- tetragonal Co1 Rh1 Sc2 Te2 in P-4m2: r2SCAN V/N 19.4 Å^3/atom
- rhombohedral Al1 C4 N1 Si4 in R3m: HSE06 with spin-orbit coupling where it matters, over all directions average electron effective mass 0.46 m_0
- monoclinic ordered Cs3CuSiTe3.5Se0.5 in Cm: Slack's formula on r²SCAN's elastic constants Slack-model lattice thermal conductivity κL at 300 K 0.3 W m-1 K-1
- cubic As1 Cu6 Ge1 in Fm-3m: r2SCAN bulk modulus B 140 GPa
- hexagonal Ge1 Mg1 N4 Ti4 in P63/mmc, (10-18) slab: r2SCAN work function φ 3.80 eV
- rhombohedral Be1 Ga1 N1 S1 in R3m: r2SCAN crystal density 4.10 g/cc, energy above the convex hull of competing phases 34 meV atom⁻¹, cohesive energy per atom 4.52 eV atom⁻¹
- NaBiO2 in C2/c, wavelength: 430, thickness: 400, diameter: 20, bias: 0.8, gap: HSE06, bands: semilocal: HSE06, with r²SCAN's spin-orbit correction calculated photodiode band gap 2.02 eV
- tetragonal Ga4 Sb3 Sn1 in I-42m, (103) slab: r2SCAN specific surface energy 0.62 J/m2
- tetragonal Ag2 Au1 Ta1 Te4 in P-42m: r²SCAN+rVV10 shear modulus 12 GPa, modulus of elasticity 32 GPa
- orthorhombic ordered In0.75Ga0.25P in Pmn21, bands: hse06, direction: fastest, kelvin: 300, field: 100, length: 50: ensemble Monte Carlo (on r²SCAN's valleys corrected by HSE06) μe along the field (Monte Carlo) 3300 cm²/(V s)
- Li2IrAg in Fm-3m: r2SCAN shear modulus 33 GPa, modulus of elasticity 87 GPa
- orthorhombic Hf1 K2 O3 in Pmc21, (100) slab: r2SCAN specific surface energy 0.32 J/m2